Calculated properties

compound & symmetry & system & functional & remark & result \\
\hline
O$_8$Ti$_2$WZr & Pmmm & - & SevenNet-l3i5 (machine-learned potential) & without LO-TO splitting & ω$_{max}$(Γ) 726 cm-1 \\
NiPd & R$\bar{3}$m & -0.5% [11$\bar{2}$0] uniaxial strain & PBE & - & D(E) averaged from about 0.2 eV below to about 0.2 eV above E$_F$ 1.626 states/eV per atom; average Fermi velocity 2.799 10⁵ m/s; spin polarisation near the Fermi level -77.64 %; maximum site-projected spin moment 0.802 μ_B; E$_{strained}$ − E$_{unstrained}$ 0.223 meV atom⁻¹; uniaxial stress (tension positive) -0.957 GPa \\
O$_6$TcW & P4/mmm & - & PBEsol & - & mean atomic volume 13.4 Å³ per atom \\
SiO2 & Cc & +1% uniaxial strain along [010] & PBE & - & maximum first-shell bond length around oxygen 1.627 Å; avg. transverse strain ε$_T$ 0.015 % \\